Calculated properties

hexagonal cobalt [P6_3/mmc], stretched along [0001], otherwise unconstrained by PBEsol → total magnetic moment of the 2-atom cell at a tensile strain of 0% 3.14 μ_B, total magnetic moment of the 2-atom cell at a tensile strain of 1% 3.16 μ_B, total magnetic moment of the 2-atom cell at a tensile strain of 2.5% 3.18 μ_B, total magnetic moment of the 2-atom cell at a tensile strain of 5% 3.22 μ_B, total magnetic moment of the 2-atom cell at a tensile strain of 7.5% 3.26 μ_B, total magnetic moment of the 2-atom cell at a tensile strain of 10% 3.3 μ_B
TiN [Fm-3m], ordered alloy with Cr on 1 of 8 Ti sites, neutral Ti7CrN8 cell of symmetry Fm-3m, in tension along [100], other stresses relaxed by r2SCAN (remark: the magnetic moment jumps along the path) → total magnetic moment of the 16-atom cell at a tensile strain of 0% 0.98 μ_B, total magnetic moment of the 16-atom cell at a tensile strain of 1% 0.98 μ_B, total magnetic moment of the 16-atom cell at a tensile strain of 2.5% 0.99 μ_B, total magnetic moment of the 16-atom cell at a tensile strain of 5% 1.06 μ_B, total magnetic moment of the 16-atom cell at a tensile strain of 6.2% 1.14 μ_B, total magnetic moment of the 16-atom cell at a tensile strain of 7% 1.24 μ_B